Computed values

BaMnP [P4/nmm], (100) surface, 3.8 Å film | HSE03 (remark: doubtful) | workfunction 3.16 eV
La6CuSe5 [C2/m], neutral Se vacancy (site 1 of 3), 36-atom supercell, elemental reference states | HSE06 (remark: doubtful: it includes the strain energy of another functional's geometry) | formation energy E_f 4.89 eV
Y3CuSiS7 [P6_3], substitutional Cl on the S site (site 1 of 3), on 1 of 28 sublattice sites | r²SCAN | substitutional energy 1.29 eV
Fe2TlS3 [Cmcm], neutral S vacancy (4-fold site), 24-atom cell, from the pure elements | r²SCAN (remark: doubtful) | formation energy E_f 0.78 eV
Ta2WGe6 [C222], (001) slab, 6.7-Å-thick slab | HSE06 (remark: doubtful: it includes the strain energy of another functional's geometry) | specific surface energy 1.93 J/m^2
Co2Pt6Ni [Fmmm], (010) surface, 11.2 Å film | MACE-MPA-0 (machine-learned potential) | specific surface energy 1.67 J/m^2
CdZnSSe [Pmn2_1], (100) slab, 4.0-Å-thick slab | PBEsol+D3(BJ) (remark: doubtful: it includes the strain energy of another functional's geometry) | specific surface energy 0.59 J/m^2
WNiP [P-62m] | BEEF-vdW | formation energy per atom -0.33 eV/atom